First-principles data

α-cristobalite SiO2(101) with 4.9 single silanols per nm², C atom (in a molecule with no bond to the surface; bonded to 3 H and C; C-C 1.51 Å; one of 3 alike) of intact adsorbed Zr(NEtMe)4, coverage 0.61 per nm² by r2SCAN+rVV10 (remark: at best metastable, as a reacted form is lower) → d(C–H) 1.09 Å, height h above the top non-H atom of the adsorbate-free slab 1.3 Å
clean (101̄0)-oriented AlN surface, C atom (bonded to 3 H and Si; one of 6 alike) of intact adsorbed SiMe3(NHSiMe3), surface concentration Γ = 0.59 nm⁻² by r2SCAN+rVV10 (remark: at best metastable, as a reacted form is lower) → d(C–H) 1.09 Å, d(C–Si) 1.87 Å, height h above the top non-H atom of the adsorbate-free slab 4.5 Å